Simulation summary

DFT-PBEsol gives Mg₅In₂ intermetallic (space group C2/m, no. 12) ((100) biaxial strain, ε = +1%) a V/N of 22.9 A^3/atom.
PET-OMat-S (machine-learned potential) gives Sn₃Si₂GeSe₁₂ (space group P2, no. 3) (under 2.5 GPa) a V/N of 26.9 A^3/atom.
DFT-PBEsol gives Ti3Co3Ge2Si (space group P-62m) (-3% biaxial strain in the (0001) plane) a V/N of 12.6 A^3/atom.
CHGNet 0.3.0 (machine-learned potential) predicts that Fe7Ge4 (space group P-6m2) (-0.5% biaxial strain in the (11-20) plane) has a V/N of 12.9 A^3/atom.